Computed values

At the RPBE+D3 level, CdLiBi (space group P4/nmm, no. 129) (same cell size and shape as MgLiBi) shows an electronic density of states near the Fermi level (within about 0.2 eV) of 0.309 states/eV per atom. According to r2SCAN, Hf3TiN4 (space group Pm-3m) has an electronic density of states near the Fermi level (within about 0.2 eV) of 0.377 states/eV per atom. According to PBEsol, MnWPAs (space group P3m1) (remark: not the ground state) has an electronic density of states near the Fermi level (within about 0.2 eV) of 0.572 states/eV per atom, a Fermi-surface average of v_F of 3.465 10⁵ m/s, a spin polarization near E_F of 1.69 % and a maximum atom-resolved spin moment of 1.906 μ_B. According to PBE, ZrTaC₂ (space group R-3m, no. 166) has an electronic density of states near the Fermi level (within about 0.2 eV) of 0.288 states/eV per atom and a Fermi-surface average of v_F of 7.186 10⁵ m/s. According to rev-vdW-DF2, GaGeN₂ (space group P6₃/mmc, no. 194) has an electronic density of states near the Fermi level (within about 0.2 eV) of 0.351 states/eV per atom. According to rSCAN, Pt₂SSeTe₂ (space group P3m1, no. 156) has an electronic density of states near the Fermi level (within about 0.2 eV) of 0.262 states/eV per atom. According to PBEsol, Sn₆PAs₃ (space group R-3m, no. 166) (remark: doubtful) has an electronic density of states near the Fermi level (within about 0.2 eV) of 0.277 states/eV per atom. According to PBEsol, a free-standing 2D crystal of WMoTe₄ (+2.4% equibiaxial in-plane strain) (remark: doubtful) has an electronic density of states near the Fermi level (within about 0.2 eV) of 0.174 states/eV per atom.